We ran HSE06 ΔSCF on r2SCAN geometries on an O atom (neighbours In at 2.10 Å (which has 5 O), Zn at 2.13 Å (4 O), In at 2.13 Å (6 O), In at 2.17 Å (5 O)) in a-InGaZnO (In:Ga:Zn = 4:2:3) (defect-free, quenched sample 3) (remark: not checked against measurements; a learned potential made the glass) and found that its core-level O 1s binding-energy shift (relative to its element's mean in the defect-free film) is -0.08 eV.

When an O atom (bonded to C and Hf; one of 3 alike) of intact adsorbed Hf(OMe)4 on am-SiO2 with a surface OH concentration of 4.1 per nm² (coverage 0.69 per nm²) is calculated with r2SCAN ΔSCF on r2SCAN+rVV10 geometries (remark: not checked against measurements; one small patch, and a learned potential made the glass; the surface is metastable, as it has a lower form), the core-level O 1s binding-energy shift (relative to O bonded to C and Hf in gaseous Hf(OMe)4) is -0.10 eV, the initial-state part of the O 1s shift (relative to O bonded to C and Hf in gaseous Hf(OMe)4) is 0.86 eV and the final-state (screening) part of the O 1s shift (relative to O bonded to C and Hf in gaseous Hf(OMe)4) is -0.96 eV.

When an O atom (bonded to 4 Hf at 2.11 to 2.33 Å; 1.9 Å into the amorphous HfO2 from the SiO2/HfO2 interface nearest the channel's upper face) in a stack of HfO2/SiO2 gate stack on Si(001) is calculated with r2SCAN ΔSCF on HSE06 geometries (remark: atoms' shifts narrowly missed their lab check; one small model of the interface; includes this model's interface dipole), the core-level O 1s binding-energy shift (relative to the mean line inside the amorphous SiO2 on the channel's upper face) is -1.24 eV.

When an O atom (neighbours In at 2.01 Å (which has 5 O), In at 2.06 Å (5 O), In at 2.08 Å (6 O); 2.86 Å from the defect) at an O vacancy holding one H (charge +1; as H on metal; the missing O was bonded to 3 In; nearest metals In at 2.0 Å, In at 2.1 Å, In at 2.2 Å, In at 3.2 Å and Ga at 3.6 Å) in amorphous In-Ga-Zn oxide (In:Ga:Zn = 3:1:1) is calculated with r2SCAN ΔSCF (remark: not checked against measurements; a learned potential made the glass; without the cell's charged background, about 0.2 eV higher per unit of positive charge), the core-level O 1s binding-energy shift (relative to its element's mean in the defect-free film) is -0.34 eV.

We ran r2SCAN ΔSCF on an O atom (neighbours Ga at 1.83 Å (which has 4 O), In at 2.11 Å (6 O), In at 2.12 Å (5 O); 2.74 Å from the defect) at an O vacancy holding one H (charge +1; as H on metal; the missing O was bonded to 2 In and 1 Ga; nearest metals Ga at 1.7 Å, In at 2.1 Å, In at 2.8 Å, Ga at 3.1 Å and Ga at 3.2 Å) in a-In-Ga-O (cation ratio In:Ga = 1:1) (remark: not checked against measurements; a learned potential made the glass; without the cell's charged background, about 0.2 eV higher per unit of positive charge) and found that its core-level O 1s binding-energy shift (relative to its element's mean in the defect-free film) is 0.05 eV.

We ran LAK ΔSCF on r2SCAN geometries on an O atom (of a hydroxyl; neighbours Ga at 1.89 Å (which has 4 O), Ga at 1.92 Å (4 O); H at 1.003 Å; 1.0 Å from the defect) at interstitial H (charge -1; as a hydroxyl; nearest metals Ga at 2.3 Å, In at 2.4 Å, Ga at 2.4 Å, Ga at 2.6 Å and In at 3.0 Å) in amorphous form of InGaZnO4 (remark: a learned potential made the glass; metals trap two of the electrons, and in HSE06 such forms are almost never as stable as charge +1; includes a lasting rearrangement of the glass; without the cell's charged background, about 0.2 eV higher per unit of positive charge) and found that its core-level O 1s binding-energy shift (relative to its element's mean in the defect-free film) is 1.74 eV.

When an O atom (in C8H10O2Ru; bonded to C; one of 2 alike) of the adsorbed product of the step Ru(dmbd)(CO)3 → Ru(dmbd)(CO)2* + CO* (dmbd = 2,3-dimethylbutadiene) on bare Pt(111) (coverage 0.94 per nm²) is calculated with PBEsol ΔSCF on r2SCAN+rVV10 geometries (remark: not checked against measurements; the program warned about the relaxation's electronic state; the product may have lower forms), the core-level O 1s binding-energy shift (relative to O bonded to C in gaseous Ru(dmbd)(CO)3, after adding the adsorbate-free surface's work function) is -2.25 eV.

When an O atom (neighbours Zn at 1.91 Å (which has 4 O), Zn at 1.93 Å (4 O), Zn at 2.02 Å (3 O), Zn at 2.14 Å (3 O); 2.83 Å from the defect) at an O vacancy (charge 0; the missing O was bonded to 4 Zn; nearest metals Zn at 1.7 Å, Zn at 1.9 Å, Zn at 1.9 Å, Zn at 3.0 Å and In at 3.4 Å) in a-InGaZnO (In:Ga:Zn = 1:1:4) is calculated with HSE06 ΔSCF on r2SCAN geometries (remark: not checked against measurements; a learned potential made the glass), the core-level O 1s binding-energy shift (relative to its element's mean in the defect-free film) is -0.54 eV.